PBEsol predicts that V₃WO₈ in P2/m, #10 has a volume of 10.1 Å³ per atom.
SCAN0 gives sodium carbodiimide in C2/m, #12 (biaxially strained by +2% in the (001) plane) a computed smallest direct gap of 5.416 eV.
PET-OMat-S (machine-learned potential) gives ZnCo₄Sc₃ in R3̄m, #166 a bulk modulus of 123 GPa.
PBEsol predicts that Ru2RhAl in P4/mmm has a formation energy of -0.09 eV per atom.
HISS+SOC gives SnInCu in R3̄m, #166 a computed band gap of 0.00 eV.
When WCl6 (R-3) at ambient pressure is measured, the density is 3.52 g/cm³ (288 to 298 K). When WCl6 (α, R-3) at ambient pressure is measured, a = 6.09, c = 16.68 Å. HSE06+D3 predicts that α-tungsten(VI) chloride (6 GPa) has a lattice constant a of 5.685 Å, a lattice constant c of 15.71 Å, a density of 4.494 g/cm³, a mean distance to the nearest neighbour of 2.260 Å, a shortest distance from Cl to its first shell of neighbours of 2.260 Å and a longest distance from Cl to its first shell of neighbours of 2.260 Å.
r2SCAN+D3(BJ) gives thallium(III) oxychloride in Pmmn, #59 a shear modulus (Hill average) of 16.59 GPa, a Young's modulus (Hill average) of 42.26 GPa and a Poisson's ratio (Hill average) of 0.274.
SevenNet-0 (machine-learned potential) gives Fe₇Co in Fm3̄m, #225 a formation energy of -0.07 eV per atom.
PET-OMat-S (machine-learned potential) predicts that UBC in Cmcm has a volume of 11.8 Å³ per atom.
PBEsol gives CaLi4P2 in R-3m a volume of 16.1 Å³ per atom.
SevenNet-0 (machine-learned potential) gives CdPb₂S₃ in Amm2, #38 a lowest optical phonon at the zone centre (negative if imaginary) of -32.70 cm⁻¹.
SevenNet-l3i5 (machine-learned potential) gives VTa₇ in R3̄m, #166 a formation energy of 0.04 eV per atom.